Calculated properties

When As on Si's site next to S on C's site in 4H-SiC [P63mc] (4H polytype, charge +1, C3v symmetry) is calculated with r2SCAN, the average distance between the defect S atom and 3 neighboring Si atoms is 2.140 Å and the net integrated spin magnetization is 0 μB.